Computed values

Calculations on TaNi6Ge3Si3 (P-6m2) with PET-OMat-S (machine-learned potential) yield an isotropic shear modulus μ (Hill approximation) of 74.44 GPa, an aggregate Young's modulus Y (VRH) of 194.0 GPa, a C11 of 233.3 GPa, a C12 of 117.2 GPa, a C13 of 111.4 GPa and a C33 of 351.3 GPa.